Formula	Space group	Functional	Remark	Maximum zone-center phonon frequency (no LO-TO splitting) [cm^-1]
rhombohedral cesium dichlorobromide	R$\bar{3}$m	vdW-DF2	without LO-TO splitting	234
tetragonal CaS$_{3}$Sn$_{2}$	I4/mmm	PBEsol	without LO-TO splitting	218